1. (110)-oriented cubic BP surface, 8.0 Å film: LAK valence band maximum below the vacuum level 6.00 eV
2. magnesium sulfide MgS (P63mc), (10-10) surface, 10.5 Å film: DFT-PBEsol valence band maximum below the vacuum level 4.33 eV